[MACE-MPA-0 (machine-learned potential)] Ca2ScPd4Ge3 (calcium scandium palladium germanide) (P-4m2): lowest zone-center optical phonon frequency (negative if imaginary) = 47.85 cm^-1
[MACE-MPA-0 (machine-learned potential)] PdPtZnTe6 (P312): lowest zone-center optical phonon frequency (negative if imaginary) = 34.02 cm^-1